First-principles data

Compound; System; Theory; Smallest interatomic distance between non-bonded adsorbate Ta and surface H atoms [angstrom]
Ta(NMe2)5 adsorbed on α-cristobalite SiO2(101) with 4.9 Si-CH3 per nm²; adsorbed as the whole molecule, 0.61 per square nanometre; r2SCAN+rVV10; 3.60